Calculated properties

gas-phase reaction GaMe2(CH2Ph) → GaMe2 + CH2Ph by PBE0-D3(BJ) → Ga-C bond length to the leaving ligand in the reactant 1.989 Å, Wiberg-Mayer bond order to the leaving group (total) 0.78, relaxed stretching force constant of the bond being broken 206 N/m, Bader fragment charge of the leaving ligand before dissociation -0.46 e, electronic dissociation energy with fragments kept at their geometries in the reactant 314 kJ mol⁻¹
the gas-phase reaction GaEt3 → GaEt2 + Et by PBE0-D3(BJ) → Ga-C bond length to the leaving ligand in the reactant 1.974 Å, Wiberg-Mayer bond order to the leaving group (total) 0.86, relaxed stretching force constant of the bond being broken 217 N/m, Bader fragment charge of the leaving ligand before dissociation -0.43 e, electronic dissociation energy with fragments kept at their geometries in the reactant 332 kJ mol⁻¹
gas-phase reaction GaMe2(NEtMe) → GaMe(NEtMe) + Me by PBE0-D3(BJ) → Ga-C bond length to the leaving ligand in the reactant 1.957 Å, Wiberg-Mayer bond order to the leaving group (total) 0.89, relaxed stretching force constant of the bond being broken 234 N/m, Bader fragment charge of the leaving ligand before dissociation -0.42 e, electronic dissociation energy with fragments kept at their geometries in the reactant 363 kJ mol⁻¹
the gas-phase reaction GaMe2(tBu) → GaMe2 + tBu by PBE0-D3(BJ) → Ga-C bond length to the leaving ligand in the reactant 1.995 Å, Wiberg-Mayer bond order to the leaving group (total) 0.79, relaxed stretching force constant of the bond being broken 203 N/m, Bader fragment charge of the leaving ligand before dissociation -0.42 e, electronic dissociation energy with fragments kept at their geometries in the reactant 299 kJ mol⁻¹